DFT results

Calculations on monoclinic Ti3VC2N2 [Cm, No. 8] with WC yield a density of states within about 0.2 eV of the Fermi energy of 0.422 states/eV per atom.